DFT results

cubic InIr2Ta (Fm-3m, cubic) by DFT-LDA => ΔEf -0.2 eV per atom
cubic GaIrTiZn (F-43m, cubic), on the lattice of MgTiIrGa by BLYP => calculated min. direct gap 0.430 eV
orthorhombic AgCu5Pt2La4 (Fmm2, orthorhombic) by HISS (remark: doubtful: the cell and its end members may not have kept one structure) => enthalpy of mixing ΔH_mix from the Pmm2 end members La2PtCu3 and La2PtAg3 0.631 meV/atom
NaLiNb2S4 (P-3m1) by optB88-vdW => elastic Debye temperature θD 469.9 K
SO2Cl2 (Fdd2), at 2 GPa by DD-r²SCANH => calculated Eg 7.6 eV
AgNiP (F-43m) by r2SCAN meta-GGA => density of electronic states g(E) within roughly 0.2 eV on either side of the Fermi level 0.638 states/eV per atom, average Fermi velocity 6.112 10⁵ m/s
rhombohedral In7N2P4As (R3m, rhombohedral) by r²SCAN+rVV10 => atomic volume 23 Å³/atom
orthorhombic Al2ZrSi (Cmcm, orthorhombic) by r2SCAN meta-GGA => density of electronic states g(E) within roughly 0.2 eV on either side of the Fermi level 0.266 states/eV per atom
RhLiCu4 (F-43m) by PET-MAD-S 1.6 (machine-learned potential) => bulk modulus B 129 GPa
orthorhombic PdMo (Pmma, orthorhombic) by HSE06 hybrid DFT => lowest optical phonon frequency at Γ (imaginary shown as negative) 85.14 1/cm
rhombohedral TlRbS (R3m, rhombohedral) by HSE06 hybrid DFT => calculated Eg 2.2 eV
trigonal In2Au2Sb (P-3m1, trigonal) by PET-OMAD-S (machine-learned potential) => polycrystalline shear modulus in the Voigt-Reuss-Hill approximation 8.14 GPa, Young's modulus E in the Hill approximation 23.55 GPa, elastic stiffness constant C11 83.13 GPa, elastic stiffness constant C12 71.67 GPa, elastic stiffness constant C13 63.69 GPa, elastic stiffness constant C33 86.52 GPa
tetragonal AlNi2Nb (P4/mmm, tetragonal) by r²SCAN+rVV10 => atomic volume 13 Å³/atom
trigonal Al2Ga3BAs6 (P3m1, trigonal), +1.6% biaxial strain in the (0001) plane by LDA (VWN) (remark: doubtful: the gap is so narrow that the bands may be crossed or inverted) => calculated min. direct gap 0.037 eV
PoO2 (Fm-3m), +1% biaxial strain in the (001) plane by HSE06 hybrid DFT (remark: without LO-TO splitting) => top zone-centre optical mode 480 1/cm
rhombohedral Ge4SSeTe2 (R3m, rhombohedral), -1.5% biaxial strain in the (0001) plane by HSE06 hybrid DFT => calculated Eg 0.4 eV
rhombohedral Al2GaInN4 (R-3m, rhombohedral), -1% biaxial strain in the (0001) plane by RS-DDH => calculated Eg 3.6 eV
delafossite copper aluminum dioxide (R-3m, rhombohedral), -3% biaxial strain in the (11-20) plane, other dimensions held by HSE06 hybrid DFT => calculated min. direct gap 3.897 eV
orthorhombic rubidium bisulfide (RbHS) (Cmcm, orthorhombic), +2% biaxial strain in the (001) plane by r2SCAN meta-GGA (remark: without LO-TO splitting) => top zone-centre optical mode 2641 1/cm
trigonal Pt3Cu2 (P-3m1, trigonal) by DFT (PBEsol) => atomic volume 15 Å³/atom
tetragonal VRuHfSi2 (I-4m2, tetragonal) by HISS (remark: doubtful) => elastic stiffness constant C44 105.8 GPa, VRH Poisson's ratio 0.301, isotropic aggregate VP 6.056 km/s, polycrystalline transverse sound velocity 3.233 km/s, elastic Debye temperature θD 434.2 K
Ag7Cu (Fm-3m) by MACE-MPA-0 (machine-learned potential) => polycrystalline shear modulus in the Voigt-Reuss-Hill approximation 27.86 GPa, Young's modulus E in the Hill approximation 75.49 GPa, elastic stiffness constant C11 105.8 GPa, elastic stiffness constant C12 76.93 GPa, elastic stiffness constant C44 43.22 GPa, VRH Poisson's ratio 0.355
orthorhombic HOF (P212121, orthorhombic), at 4 GPa by r²SCAN+D3(BJ) => atomic volume 8 Å³/atom
Au2ZnGeTe4 (I-42m) by HSE06 hybrid DFT => ΔEf -0.2 eV per atom
orthorhombic Cd3Mg2S4Se (Imm2, orthorhombic), -0.75% biaxial strain in the (001) plane by r2SCAN meta-GGA (remark: without LO-TO splitting) => top zone-centre optical mode 377 1/cm
tetragonal ZnCd3O4 (I4/mmm, tetragonal) by DFT (PBEsol) => density of electronic states g(E) within roughly 0.2 eV on either side of the Fermi level 0.112 states/eV per atom
rhombohedral CsAsSTe (R3m, rhombohedral) by GAM => ΔEf -0.2 eV per atom
AgAlSnS4 (I-4) by B1WC => calculated Eg 2.7 eV
hexagonal V3N (P6322, hexagonal), on the lattice of Fe3N by PET-OMat-S (machine-learned potential) => lowest optical phonon frequency at Γ (imaginary shown as negative) -69.83 1/cm
tetragonal Sn2Cd3SeTe4 (I4mm, tetragonal) by HSE06 hybrid DFT => calculated Eg 0.0 eV
tetragonal SnPt6Nb (P4/mmm, tetragonal) by optB88-vdW => atomic volume 17 Å³/atom
LuRhF6 (R-3) by B3LYP+SOC => calculated min. direct gap 4.502 eV